DFT results

Within r²SCAN on HSE06 geometries, W_Hf-Sr_Hf in m-HfO2 (charge +1, spin 1/2, about C1 symmetry, nucleus: W with 7 O at 1.80 to 2.24 Å, part of the defect, 3.87 Å from the atom with the most spin) (remark: transition-metal guests' couplings missed their lab check; this charge is never the stable one; the isotropic part lacks core polarization; in a test radical the isotropic part was over 25% off the all-electron value) is found to have an anisotropic ¹⁸³W hyperfine coupling constant b (A∥ = a + 2b) of 0.04 MHz.